DFT results

According to HSE06 ΔSCF on r2SCAN+rVV10 geometries, an N atom (in C6H18HfN3; bonded to 2 C and Hf, and to Hf of the surface; one of 2 alike) of the adsorbed product of the step O-H* + HfCp(NMe2)3 → O-Hf(NMe2)3* + CpH on OH-terminated m-HfO2(-111) (terminal OH: 2.3 nm⁻², bridging OH: 2.3 nm⁻²) (areal coverage of 0.76 per square nanometer) (remark: its lab check passed, but had no case like this; the product may have lower forms) has a binding energy Eb of the nitrogen 1s level with respect to the vacuum level of the surface without adsorbates (calibrated to one measured line) of 403.19 eV.
At the ωB97M-V//ωB97X-D3(BJ) level, gaseous SnCl shows a ground-state spin multiplicity of 2.